## CH3CH2C adsorbed on Al/Cu-terminated η2-CuAl (001) (b < c < a axis convention)
rev-vdW-DF2 results
d(C_ads–Al_surf), shortest: 1.96 angstrom
d(C_ads–Cu_surf), shortest: 2.19 angstrom
intramolecular C–C bond length of the adsorbed species: 1.53 angstrom
longest C-H bond length in the adsorbate: 1.11 angstrom

## cyclo[C(CH3)CHCCHCH] adsorbate on Al-terminated D023-ZrAl3(110)
rev-vdW-DF2 results
d(C_ads–Al_surf), shortest: 1.98 angstrom
longest C-C bond length in the adsorbate: 1.50 angstrom

## CH2CCHCCH adsorbed on Al-terminated NiAl(100)
rev-vdW-DF2 results
d(C_ads–Al_surf), shortest: 1.99 angstrom
longest C-H bond length in the adsorbate: 1.11 angstrom
longest C-C bond length in the adsorbate: 1.48 angstrom

## CH3CH2CH2(ads) on Ni2Al3(10-11) with Al termination
rev-vdW-DF2 results
d(C_ads–Al_surf), shortest: 2.02 angstrom
longest C-C bond length in the adsorbate: 1.53 angstrom

## HCN adsorbed on Al/Cu-terminated θ-CuAl2(101)
rev-vdW-DF2 results
d(C_ads–Al_surf), shortest: 2.02 angstrom
d(C_ads–Cu_surf), shortest: 2.06 angstrom
d(N_ads–Al_surf), shortest: 1.93 angstrom
internal C-H bond length of the adsorbate: 1.10 angstrom
internal C-N bond length of the adsorbate: 1.46 angstrom

## GaMe3 adsorbed on hydroxylated α-Al2O3(1-102), with 4.1 terminal OH and 4.1 bridging OH per nm², not dissociated, surface concentration 0.82E14 cm-2
r2SCAN+rVV10 results
length of the shortest adsorbate-to-surface C-Al bond: 2.34 angstrom
length of the shortest adsorbate-to-surface Ga-O bond: 2.06 angstrom
largest adsorption-induced change in Ga-C bond length: 0.058 angstrom